8-formula-unit BaTiO₃ perovskite supercell with 1 La substituted for Ba and 1 Sc for Ti, unstressed R3m structure, one quasi-random configuration, a ≤ b ≤ c in pseudocubic notation; LDA (remark: the same calculation in r2SCAN+rVV10 missed its lab check; the cell is polar, so this may be a frozen ferroelectric's response); polar soft-mode frequency ω_SM along a 75 cm-1; soft-mode frequency ω_s in the b direction 75 cm-1; soft-mode frequency (E ∥ c) 75 cm-1; soft-mode dielectric strength normalised to the sum over all polar phonons (E ∥ a) 0.14; relative weight of the soft mode in the phonon part of the permittivity (E ∥ b) 0.14; fractional soft-mode contribution to ε_ion along c 0.14
SrTiO₃ (perovskite, 8 f.u.) with 1 Bi-for-Sr and 1 Na-for-Sr substitutions, lowest-energy configuration found, zero stress, space group P1, pseudocubic axes with a ≤ b ≤ c; PBEsol (remark: the same calculation in r2SCAN+rVV10 missed its lab check; functionals give different space groups; the cell is polar, so this may be a frozen ferroelectric's response; omits the quantum motion that keeps real SrTiO3 non-polar); polar soft-mode frequency ω_SM along a 43 cm-1; soft-mode frequency ω_s in the b direction 25 cm-1; soft-mode frequency (E ∥ c) 65 cm-1; soft-mode dielectric strength normalised to the sum over all polar phonons (E ∥ a) 0.11; relative weight of the soft mode in the phonon part of the permittivity (E ∥ b) 0.17; fractional soft-mode contribution to ε_ion along c 0.15
8-formula-unit BaTiO₃ perovskite supercell with 2 Ca substituted for Ba and 2 Zr for Ti, single SQS, zero stress, space group Cm, pseudocubic a ≤ b ≤ c; r²SCAN+rVV10 (remark: this method missed its lab check; the cell is polar, so this may be a frozen ferroelectric's response; its symmetry isn't settled); polar soft-mode frequency ω_SM along a 110 cm-1; soft-mode frequency ω_s in the b direction 110 cm-1; soft-mode frequency (E ∥ c) 110 cm-1; soft-mode dielectric strength normalised to the sum over all polar phonons (E ∥ a) 0.10; relative weight of the soft mode in the phonon part of the permittivity (E ∥ b) 0.10; fractional soft-mode contribution to ε_ion along c 0.10
Be-alloyed rock-salt SrO containing 2 Be in place of Sr per 16 formula units, unstressed P1̄ structure, one quasi-random configuration, a ≤ b ≤ c in pseudocubic notation; PBEsol (remark: the same calculation in r2SCAN+rVV10 missed its lab check); polar soft-mode frequency ω_SM along a 206 cm-1; soft-mode frequency ω_s in the b direction 176 cm-1; soft-mode frequency (E ∥ c) 205 cm-1; soft-mode dielectric strength normalised to the sum over all polar phonons (E ∥ a) 0.25; relative weight of the soft mode in the phonon part of the permittivity (E ∥ b) 0.17; fractional soft-mode contribution to ε_ion along c 0.25
RP-phase Sr₄Hf₃O₁₀, 0% biaxially strained (001) film, P21/c structure, axes as in the high-symmetry RP parent cell, a ≤ b; LDA (remark: the same calculation in r2SCAN+rVV10 missed its lab check; the Ruddlesden-Popper cell can't hold tilts that may lower it; r2SCAN+rVV10 missed a lab check of how strain shifts anatase's soft mode); polar soft-mode frequency ω_SM along a 132 cm-1; soft-mode frequency ω_s in the b direction 132 cm-1; soft-mode frequency (E ∥ c) 149 cm-1; soft-mode dielectric strength normalised to the sum over all polar phonons (E ∥ a) 0.16; relative weight of the soft mode in the phonon part of the permittivity (E ∥ b) 0.16; fractional soft-mode contribution to ε_ion along c 0.16
KTaO₃ (perovskite), pseudomorphic (111) layer, equibiaxial strain -2%, crystal symmetry R3̄m, pseudocubic axis convention a ≤ b ≤ c; r²SCAN+rVV10 (remark: this method missed its lab check; r2SCAN+rVV10 missed a lab check of how strain shifts anatase's soft mode; the soft mode is very sensitive to the pseudopotentials); polar soft-mode frequency ω_SM along a 110 cm-1; soft-mode frequency ω_s in the b direction 110 cm-1; soft-mode frequency (E ∥ c) 110 cm-1; soft-mode dielectric strength normalised to the sum over all polar phonons (E ∥ a) 0.38; relative weight of the soft mode in the phonon part of the permittivity (E ∥ b) 0.38; fractional soft-mode contribution to ε_ion along c 0.38
perovskite BaTiO3 with 2 Sr for Ba and 2 Hf for Ti in 8 formula units, one quasi-random cell, stress-free, space group Cm, pseudocubic axes a ≤ b ≤ c; PBEsol (remark: the same calculation in r2SCAN+rVV10 missed its lab check; the cell is polar, so this may be a frozen ferroelectric's response); polar soft-mode frequency ω_SM along a 152 cm-1; soft-mode frequency ω_s in the b direction 152 cm-1; soft-mode frequency (E ∥ c) 144 cm-1; soft-mode dielectric strength normalised to the sum over all polar phonons (E ∥ a) 0.11; relative weight of the soft mode in the phonon part of the permittivity (E ∥ b) 0.11; fractional soft-mode contribution to ε_ion along c 0.11
TiO₂ (anatase, 12 f.u.) with Ti partially replaced by 2 Mg and 4 Sb, lowest in energy of the arrangements tried, relaxed to σ_ij = 0, P1̄ space group, indexed on the ideal anatase cell with a ≤ b; r²SCAN+rVV10 (remark: this method missed its lab check); polar soft-mode frequency ω_SM along a 272 cm-1; soft-mode frequency ω_s in the b direction 104 cm-1; soft-mode frequency (E ∥ c) 387 cm-1; soft-mode dielectric strength normalised to the sum over all polar phonons (E ∥ a) 0.11; relative weight of the soft mode in the phonon part of the permittivity (E ∥ b) 0.25; fractional soft-mode contribution to ε_ion along c 0.16
LaLuO₃ (perovskite), P1̄ phase, (110) film, biaxial strain of 0%, a ≤ b in pseudocubic notation; LDA (remark: the same calculation in r2SCAN+rVV10 missed its lab check; r2SCAN+rVV10 missed a lab check of how strain shifts anatase's soft mode); polar soft-mode frequency ω_SM along a 88 cm-1; soft-mode frequency ω_s in the b direction 130 cm-1; soft-mode frequency (E ∥ c) 130 cm-1; soft-mode dielectric strength normalised to the sum over all polar phonons (E ∥ a) 0.44; relative weight of the soft mode in the phonon part of the permittivity (E ∥ b) 0.21; fractional soft-mode contribution to ε_ion along c 0.20
Pb/Ta co-substituted rutile TiO₂ (1 Pb and 2 Ta per 16 f.u., each replacing one Ti), most stable configuration found, cell and ions fully relaxed, P1 symmetry, ideal rutile axes (a ≤ b); r²SCAN+rVV10 (remark: this method missed its lab check; the rutile cell can't hold a distortion that may lower it; the cell is polar, so this may be a frozen ferroelectric's response; undoped rutile TiO2 comes out much too soft); polar soft-mode frequency ω_SM along a 75 cm-1; soft-mode frequency ω_s in the b direction 75 cm-1; soft-mode frequency (E ∥ c) 52 cm-1
a (111) superlattice of rock-salt MgO and ZnO, 3 and 1 cation planes in turn, stress-free, space group R-3m, pseudocubic axes a ≤ b ≤ c; r²SCAN+rVV10 (remark: this method missed its lab check); polar soft-mode frequency ω_SM along a 125 cm-1; soft-mode frequency ω_s in the b direction 125 cm-1; soft-mode frequency (E ∥ c) 125 cm-1; soft-mode dielectric strength normalised to the sum over all polar phonons (E ∥ a) 0.11; relative weight of the soft mode in the phonon part of the permittivity (E ∥ b) 0.11; fractional soft-mode contribution to ε_ion along c 0.11
perovskite BaTiO₃ supercell of 8 formula units with 2 Ba replaced by Na and 1 O removed, lowest in energy of the configurations tested, no applied stress, space group Pm, referred to pseudocubic axes a ≤ b ≤ c; r²SCAN+rVV10 (remark: this method missed its lab check; the cell is polar, so this may be a frozen ferroelectric's response; its force constants are noisier than usual); polar soft-mode frequency ω_SM along a 26 cm-1; soft-mode frequency ω_s in the b direction 87 cm-1; soft-mode frequency (E ∥ c) 339 cm-1; soft-mode dielectric strength normalised to the sum over all polar phonons (E ∥ a) 0.78; relative weight of the soft mode in the phonon part of the permittivity (E ∥ b) 0.14; fractional soft-mode contribution to ε_ion along c 0.37